revPBE gives Sn2SiGe3N8 [Pm] (remark: doubtful: it includes the strain energy of another functional's geometry) an excess enthalpy over a mechanical mixture of P-6 Sn3Ge3N8 and P-6 Si3Ge3N8 of 50.15 meV atom⁻¹.